Calculated properties

Calculations on a free-standing 2D crystal of PtSe2 (R-3m, rhombohedral) (3 layers) with HSE12s yield an electron affinity χ of 4.58 eV. With HSE06 hybrid DFT, we obtain for germanium incorporated on the silicon sublattice in SiO2 (R-3, rhombohedral) (1 in 12) (remark: doubtful: two programs disagree under PBEsol) a unit-cell parameter a of 12.63 Å, a lattice parameter c of 7.275 Å and a relative change in volume per atom of -1.189 %. With r2SCAN+D3(BJ), we obtain for germanium incorporated on the aluminum sublattice in AlSBr (C2/m, monoclinic) (1 in 12) a unit-cell parameter a of 13.98 Å, a b-axis length of 3.722 Å, a lattice parameter c of 6.703 Å, a ⟨d⟩ from the doped site to its 4 NNs of 2.432 Å and a relative change in volume per atom of 0.591 %. Calculations on Rh2CaGe2 (P4/nmm, tetragonal) with DFT (PBEsol) (remark: without LO-TO splitting) yield a highest phonon wavenumber at q = 0 (without LO–TO splitting) of 268 1/cm. With r2SCAN meta-GGA, we obtain for aluminum incorporated on the arsenic sublattice in Cu3AsTe4 (Pmn2_1, orthorhombic) (1 in 4) an electronic density of states near the Fermi level (within about 0.4 eV) of 0.395 states/eV per atom. Calculations on Ni3Pt2 (I4/mmm, tetragonal) with HSEsol yield a calculated energy gap of 0.00 eV. With r2SCAN+SOC, we obtain for the neutral carbon self-interstitial in GaTi2C (R-3m, rhombohedral) (64-atom cell, from the pure elements) a formation enthalpy of 1.25 eV. Calculations on cobalt incorporated on the iron sublattice (8-fold site) in Fe5Ge3 (P6_3/mcm, hexagonal) (1 in 20) with HSE06 hybrid DFT yield a ΔE_sub of 0.08 eV. With r2SCAN meta-GGA, we obtain for a MoTaN(110) slab (P4/nmm, tetragonal) (8.7 Å film) an electronic density of states near the Fermi level (within about 0.2 eV) of 0.422 states/eV per atom. With DFT (PBEsol), we obtain for the (010) surface of Al6PAs5 (Cm) (18.0 Å film) a mean distance to the closest neighbouring atom of 2.417 Å, a film thickness measured between the outermost atomic centers of 16.47 Å and a shortest interatomic distance of 2.354 Å. Calculations on Sn substituting for Mo in ZnMoO4 (P2/c) (1 in 4) with DFT-LDA yield a net μ_spin per cell of 1.999 μ_B and a maximum atom-resolved spin moment of 0.489 μ_B. With HSEsol, we obtain for a GaScY(100) slab (P4/nmm, tetragonal) (12.7 Å film) an electronic density of states near the Fermi level (within about 0.2 eV) of 0.862 states/eV per atom. With HSE06 hybrid DFT, we obtain for a KIBr2(11-20) slab (R-3m, rhombohedral) (7.9 Å film) an ionization energy of 6.45 eV. Calculations on Sn5Si3Ge2 (Cm) with TPSS (remark: doubtful: it includes the strain energy of another functional's geometry) yield a formation energy of 0.13 eV per atom. Calculations on tin incorporated on the aluminum sublattice (next to 8 Al, 2 Cu and 2 Ti) in Al9CuAgTi (P4mm, tetragonal) (1 in 36) with r2SCAN meta-GGA yield a ⟨d⟩ from the doped site to its 12 NNs of 2.985 Å and a relative change in volume per atom of 4.006 %. With rVV10, we obtain for InCaClBr2 (Cmcm, orthorhombic) a calculated largest spacing between adjacent energy levels near the Fermi level of 2.944 eV and a calculated E_gap (HOMO-LUMO) of 2.944 eV. With MACE-MPA-0 (machine-learned potential), we obtain for a zircon-type HfSiO4(110) slab (9.3 Å film) a surface energy σ of 1.22 J/m2. Calculations on a Ni2Pt3Co2Fe(110) slab (P4mm, tetragonal) (9.4 Å film) with r2SCAN meta-GGA yield an E_vac − E_F of 4.95 eV. Calculations on Ge substituting for As (site 2 of 2) in Cs2Mo3As3 (P-6m2) (1 in 12) with HSE06 hybrid DFT yield a ΔE_sub of 1.13 eV. Calculations on a Ga4CuPt2Ba(10-10) slab (R-3m, rhombohedral) (4.9 Å film) with r2SCAN+SOC (remark: doubtful: it includes the strain energy of another functional's geometry) yield a surface energy σ of 0.86 J/m2. With TM, we obtain for Ca3Ni7SiGe (R3m) a formation energy of -0.33 eV per atom. With DFT (PBEsol), we obtain for In3PSb2 (Cm, monoclinic) a lowest optical phonon frequency at Γ (imaginary shown as negative) of 35.98 1/cm. Calculations on LuPo (Fm-3m, cubic) with DFT (PBEsol) yield an electronic density of states near the Fermi level (within about 0.2 eV) of 0.676 states/eV per atom and a Fermi-surface average of v_F of 6.878 10⁵ m/s. With HISS, we obtain for an AuPt2Sr6(11-20) slab (P-31m, trigonal) (3.7 Å film) an electronic density of states near the Fermi level (within about 0.2 eV) of 0.543 states/eV per atom. With HSE06 hybrid DFT, we obtain for a sheet of NbW4S8Se2 (Cm) (1 layer) (remark: doubtful: it includes the strain energy of another functional's geometry) a formation energy of -0.89 eV per atom. With r2SCAN meta-GGA, we obtain for lead incorporated on the cobalt sublattice in cubic Laves phase Co2Nb (1 in 16) an electronic density of states near the Fermi level (within about 0.4 eV) of 1.361 states/eV per atom. With SevenNet-0 (machine-learned potential), we obtain for a neutral Ti-on-Nb antisite (site 2 of 2) in Nb2TiMoC4 (I-4m2) (32-atom cell, from the pure elements) a formation enthalpy of -0.99 eV. With r2SCAN meta-GGA, we obtain for a neutral palladium-on-silver antisite in Ag3Pd (P6_3/mmc, hexagonal) (24-atom cell) an average outward relaxation of the first-neighbor shell around the defect of -0.014 Å and a maximum atomic displacement in the host lattice of 0.027 Å. Calculations on a Pb2SeTe(110) slab (Pmn2_1, orthorhombic) (12.6 Å film) with MS2 (remark: doubtful: it includes the strain energy of another functional's geometry) yield a surface energy σ of 0.38 J/m2. With DFT (PBEsol), we obtain for lead incorporated on the tin sublattice in SnCu2BeSe4 (I-4, tetragonal) (1 in 4) a calculated largest spacing between adjacent energy levels near the Fermi level of 0.298 eV and a calculated E_gap (HOMO-LUMO) of 0.000 eV. Calculations on a ZrGe2O6(11-20) slab (P-31m, trigonal) (9.8 Å film) with r2SCAN+rVV10 yield an ionization energy of 7.88 eV. Calculations on neutral interstitial argon in InSc2YN4 (Pmmm, orthorhombic) (32-atom cell) with HSE03 yield a calculated largest spacing between adjacent energy levels near the Fermi level of 1.635 eV and a calculated E_gap (HOMO-LUMO) of 1.635 eV.